Computed values

Q: What does r²SCAN give for the Mn-F complex (substitutional Mn and off-center substitutional F on two Co sites) in cobalt (space group Fm-3m) (3.76 Å pair in a 108-site cell, parent sites 4.30 Å apart, 2 host atoms common to both first shells, F–Co coordination number 4)?
A: The Mn magnetic moment is 3.47 Bohr magnetons and the F magnetic moment is 0.09 Bohr magnetons.

Q: What does optB86b-vdW on r2SCAN geometries give for Mn diffusing by the vacancy mechanism in divanadium nitride (space group P-31m) (V-site substitutional–vacancy pair, vacancy also on the V site)?
A: The local magnetic moment on Mn in the most stable configuration is 1.39 Bohr magnetons.

Task: estimate the RPBE on r2SCAN geometries result for Mn in an interstitial position in dimolybdenum carbide (space group Pbcn).
Answer: Mn magnetic moment 1.05 Bohr magnetons

Q: What does r²SCAN give for the substitutional-interstitial Mn-C pair (Mn on the Ir site) in iridium (space group Fm-3m) (108-site cell, d$_{pair}$ = 4.32 Å, 1 host neighbor in common, CN(C–Ir) = 6) (remark: the functionals find different magnetic states)?
A: The Mn magnetic moment is 3.54 Bohr magnetons and the C magnetic moment is 0.00 Bohr magnetons.

Q: What does r²SCAN give for Mn on Al's site in Ta2AlC (space group P63/mmc)?
A: The Mn magnetic moment is 3.77 Bohr magnetons, the Ω$_{rel}$ is 1.6 Å3, the closest Mn-Ta contact is 2.87 angstrom and the closest Mn-Al contact is 3.01 angstrom.

Task: estimate the PBEsol on r2SCAN geometries result for Mn diffusing by the vacancy mechanism in tantalum diboride (space group P6/mmm) (substituting for Ta, as a complex with a vacant Ta site).
Answer: m_Mn at the TS 1.06 Bohr magnetons